Computed values

| Crystal | Symmetry | System | Theory | Remark | Specific residual resistivity (dilute limit) [μΩ cm per at.%] |
|---|---|---|---|---|---|
| Ir | Fm-3m | Mo_Ir defect | RPBE + defect scattering theory | spin-orbit coupling would change it | 1.81 |